Simulation summary

When zirconium-site yttrium (Y_Zr) in monoclinic ZrO2 (charge 0, spin 1/2, about C1 symmetry, nucleus: O with 3 Zr at 2.05 to 2.16 Å, 2.7 Å from the atom with the most spin) is calculated with HSE (remark: a lower, rearranged state exists), the principal ¹⁷O hyperfine value (smallest in size) is 1.63 MHz, the principal ¹⁷O hyperfine value (middle in size) is 2.03 MHz, the principal ¹⁷O hyperfine value (largest in size) is -11.5 MHz and the core-polarization part of the isotropic ¹⁷O hyperfine coupling is 3.62 MHz.

We ran HSE on Ni on Ti's site in rutile TiO2 [P42/mnm] (charge +1, spin 1/2, about C1 symmetry, nucleus: O with 1 Ni at 1.88 Å and 2 Ti at 1.90 to 2.10 Å, 2.6 Å from the atom with the most spin) (remark: this charge is never the stable one; the ground state is unsure) and found that its principal ¹⁷O hyperfine value (smallest in size) is 0.26 MHz, its principal ¹⁷O hyperfine value (middle in size) is -0.70 MHz, its principal ¹⁷O hyperfine value (largest in size) is -17.6 MHz and its core-polarization part of the isotropic ¹⁷O hyperfine coupling is 4.31 MHz.

When Ca on Hf's site next to Ta on Hf's site in monoclinic HfO2 [P21/c] (charge -2, spin 1/2, about C1 symmetry, nucleus: O with 3 Hf at 2.09 to 2.29 Å and 1 Ta at 2.26 Å, 2.26 Å from the atom with the most spin) is calculated with HSE, the principal ¹⁷O hyperfine value (smallest in size) is 2.78 MHz, the principal ¹⁷O hyperfine value (middle in size) is 4.92 MHz, the principal ¹⁷O hyperfine value (largest in size) is -7.66 MHz and the core-polarization part of the isotropic ¹⁷O hyperfine coupling is 1.47 MHz.

When the lanthanum-lanthanum pair (La_Al–La_Al) in corundum (Al2O3) (charge +1, spin 1/2, about C1 symmetry, nucleus: O with 3 Al at 1.87 to 1.97 Å and 1 La at 2.64 Å, with the most spin) is calculated with HSE, the principal ¹⁷O hyperfine value (smallest in size) is 23.3 MHz, the principal ¹⁷O hyperfine value (middle in size) is 23.5 MHz, the principal ¹⁷O hyperfine value (largest in size) is -219 MHz and the core-polarization part of the isotropic ¹⁷O hyperfine coupling is 68.2 MHz.